[RPBE//r2SCAN+rVV10] α-cristobalite SiO2(101) surface with 4.9 single silanols/nm², etch step (*CH2)SiF2(CH3) + HF(g) → *CH3 + SiF3(CH3)(g) (HF breaking the last Si-C back bond), 1.63 nm² surface cell (remark: not checked against measurements): E_ads of the reactant (negative if bound) = -0.31 eV, overall reaction energy (isolated reactants to isolated products) = -1.48 eV, energy change on forming the adsorbed products from the separated reactants = -1.37 eV, desorption energy E_des of the volatile product = -0.11 eV
[r2SCAN+rVV10] pristine wurtzite ZnO(10-10), reaction MoO2Cl2 → MoO2Cl* + Cl* (dissociative adsorption), 1.34 nm² surface cell (remark: not checked against measurements): reactant adsorption energy (negative if bound) = -2.40 eV, reaction energy from separated reactants to product = -3.12 eV
[r2SCAN+rVV10] Si0.5Ge0.5(100)-(2×1) with one F per dimer atom, etch step (*Si)2(*SiF)GeF + HF(g) → (*Si)2GeF2 + *SiHF (HF breaking the Ge-Si dimer bond), site with one Ge atom initially bonded to one F (1.74 Å) and three Si (2.40, 2.41, 2.46 Å), 1.22 nm² surface cell (remark: not checked against measurements; one random arrangement of the alloy): reactant adsorption energy before reaction (negative means binding) = -0.47 eV, reaction energy relative to the separated reactants = -0.87 eV
[HSE06-D3(BJ)//r2SCAN+rVV10 with a CCSD(T) cluster correction] Si(100) 2×1 with both atoms of every dimer bearing one Cl, etch step (*Ge)SiCl3 + Cl(g) → *Ge• + SiCl4(g) (Cl• breaking the last Si-Ge back bond, from the Si side; once the site has reacted with 2 Cl2; Ge in place of two of the site's Si neighbours), 1.18 nm² surface cell (remark: not checked against measurements; includes the strain of a crowded layer; without the halogen atom's spin-orbit coupling): reactant adsorption energy before reaction (negative means binding) = -0.12 eV
[RPBE//r2SCAN+rVV10] Cl-terminated Ge(111), reaction PH3(g) + Cl* → PH2* + HCl(g) (exchange with a surface group; the two bonds swap partners) at a surface Ge atom, 1.25 nm² surface cell (remark: not checked against measurements): reactant adsorption energy (negative if bound) = 0.06 eV, reaction energy ΔE, separated reactants → separated products = 0.25 eV, pre-desorption reaction energy, from separated reactants to adsorbed products = 0.27 eV, energy of desorption of the gaseous product = -0.02 eV
[ωB97M-V//r2SCAN+rVV10] bare monoclinic HfO2(-111), ligand transfer O* + BBr3 → O-BBr2* + Br*, which hands Br to a top Hf atom (originally bonded to 6 O), 1.31 nm² cell (remark: not checked against measurements): reactant adsorption energy before reaction (negative means binding) = -3.32 eV, reaction energy relative to the separated reactants = -3.39 eV
[rev-vdW-DF2//r2SCAN+rVV10] adsorbate-free Si(001)-(2×1), reaction PH3(g) → PH2* + H* (dissociative adsorption; PH2 goes to the Si atom and H to the C atom) at the two atoms of one dimer (bare Si and bare C), 2.36 nm² surface cell (remark: not checked against measurements; the adsorbed state is at another site): reactant adsorption energy (negative if bound) = -1.13 eV
[RPBE//r2SCAN+rVV10] SnF4 (001) surface, ligand transfer F* + SiHCl(CH3)2 → Cl* + SiHF(CH3)2, which hands Cl to a top Sn atom (originally bonded to 6 F), 1.65 nm² surface cell (remark: not checked against measurements): reactant adsorption energy before reaction (negative means binding) = -0.03 eV, overall reaction energy, separated reactants to separated products = -0.54 eV, energy of the adsorbed product state with respect to the separated reactants = -0.34 eV, ΔE_des of the gaseous product = -0.21 eV
[HSE06-D3(BJ)//r2SCAN+rVV10] amorphous Si3N4 with 4.3 NH2 and 4.3 NH per nm², etch step (*N)2SiF2 + H2O(g) → (*N)SiF2(OH) + *NH (H2O breaking the Si-N back bond; once the site has reacted with 1 HF), at the Si that starts bonded to F at 1.59, F at 1.61, N at 1.73 and N at 1.75 Å, whose 1.73 Å bond breaks, 1.16 nm² cell (remark: not checked against measurements; one patch of a glass that a learned potential made; one site of one small amorphous model; the surface is metastable, as it has a lower form): E_ads of the reactant (negative if bound) = -0.49 eV, reaction energy from separated reactants to product at the most favorable site found = -1.04 eV
[RPBE//r2SCAN+rVV10] H-covered Si0.75Ge0.25(001)-2×1, strained to the lattice of Si (−1.0%), reaction PH3(g) + H* → PH2* + H2(g) (exchange with a surface group; the two bonds swap partners) at a surface Si atom, 2.36 nm² cell (remark: not checked against measurements; one random arrangement of the alloy): reactant adsorption energy (negative if bound) = 0.21 eV, reaction energy ΔE, separated reactants → separated products = -0.07 eV, pre-desorption reaction energy, from separated reactants to adsorbed products = -0.07 eV, energy of desorption of the gaseous product = 0.00 eV